Task: estimate the DFT (r2SCAN) result for AgPt₃Pd₂ [#164].
Answer: avg. Im ε_inter for λ from 800 to 2500 nm 53

Q: What does r²SCAN+rVV10 give for SnAu₂BaSeS₃ [#1]?
A: The barium 5p occupation number per atom is 6.0, the centre of gravity of the occupied Ba 5p states with respect to the top of the valence band is -13.38 eV, the gold 5d occupation number per atom is 9.6, the centre of gravity of the occupied Au 5d states with respect to the top of the valence band is -3.54 eV, the tin 5s occupation number per atom is 1.2 and the centre of gravity of the occupied Sn 5s states with respect to the top of the valence band is -9.03 eV.

Q: What does DFT (r2SCAN) give for Zr₂ScGe₂ [#127]?
A: The plasma energy is 2.36 eV, the r.m.s. Fermi speed is 2.83 ×10⁵ m/s, the product of resistivity and mean free path is 26.0 ×10⁻¹⁶ Ω m², the lowest plasma frequency ωp is 2.16 eV, the maximum plasma energy ħω_p is 2.72 eV and the electrical resistivity times electron mean free path (ρ·λ) for transport along the best axis is 19.7 ×10⁻¹⁶ Ω m².

Task: estimate the DFT (r2SCAN) result for Zr₂SiP₃ [#115].
Answer: electric field gradient Vzz at Zr -3.00 ×10²¹ V/m², zirconium electric field gradient (EFG) asymmetry parameter 0.70, Zr NQCC (absolute value) 12.8 MHz, highest NQR transition frequency for Zr 3.54 MHz, electric field gradient Vzz at Si -8.25 ×10²¹ V/m² and silicon electric field gradient (EFG) asymmetry parameter 0.00